DFT results

r2SCAN+rVV10 run on tetragonal NbTe4(100) on a rhombohedral Sr2NBr(0001) substrate finished: shortest distance across the interface = 3.40 Å, potential step due to the interface dipole = 0.23 eV
r2SCAN+rVV10 run on monoclinic Nb2O5(100) on a trigonal GeO2(10-10) substrate finished: shortest distance across the interface = 1.75 Å
r2SCAN+rVV10 run on tetragonal W2B(001) on a cubic CaF2(110) substrate finished: shortest distance across the interface = 2.06 Å, potential step due to the interface dipole = 2.64 eV
r2SCAN+rVV10 run on TaN(10-10) (P-6m2) on a rhombohedral Zn2SiO4(11-20) substrate finished: shortest distance across the interface = 2.01 Å, potential step due to the interface dipole = 0.01 eV
r2SCAN+rVV10 run on cubic C(100) on a monoclinic As2Te3(001) substrate finished: shortest distance across the interface = 1.85 Å
r2SCAN+rVV10 run on Pbcn W2C(010) on P63/mmc BaAgP(0001) finished: shortest distance across the interface = 3.01 Å, potential step due to the interface dipole = 3.01 eV
r2SCAN+rVV10 run on R3m NiS(02-21) on Pn-3m SiC2N4(110) finished: shortest distance across the interface = 1.98 Å, potential step due to the interface dipole = 0.03 eV
r2SCAN+rVV10 run on orthorhombic ZrSi2(010) on an orthorhombic NaMgF3(010) substrate finished: shortest distance across the interface = 2.31 Å, potential step due to the interface dipole = 2.84 eV
r2SCAN+rVV10 run on hexagonal Ti5Si3(10-11) on a tetragonal PbTiO3(100) substrate finished: shortest distance across the interface = 1.81 Å, potential step due to the interface dipole = -0.08 eV
r2SCAN+rVV10 run on cubic NbN(100) on a tetragonal BaTiO3(100) substrate finished: shortest distance across the interface = 2.06 Å, potential step due to the interface dipole = -1.21 eV
r2SCAN+rVV10 run on hexagonal Re(10-10) on a tetragonal MgF2(101) substrate finished: shortest distance across the interface = 2.22 Å, potential step due to the interface dipole = 0.89 eV
r2SCAN+rVV10 run on P6/mmm TiB2(10-11) on I-42d CdSnP2(110) finished: shortest distance across the interface = 1.92 Å, potential step due to the interface dipole = 0.06 eV
r2SCAN+rVV10 run on hexagonal Be(0001) on a monoclinic V2O5(001) substrate finished: shortest distance across the interface = 1.49 Å, potential step due to the interface dipole = -1.86 eV
r2SCAN+rVV10 run on cubic NbO(100) on a monoclinic Ga2O3(100) substrate finished: shortest distance across the interface = 2.13 Å, potential step due to the interface dipole = -0.59 eV
r2SCAN+rVV10 run on cubic Al(100) on an orthorhombic SrBi2Ta2O9(100) substrate finished: shortest distance across the interface = 1.80 Å, potential step due to the interface dipole = -0.69 eV
r2SCAN+rVV10 run on tetragonal HfH2(112) on a monoclinic LiTa3O8(010) substrate finished: shortest distance across the interface = 1.92 Å, potential step due to the interface dipole = -1.60 eV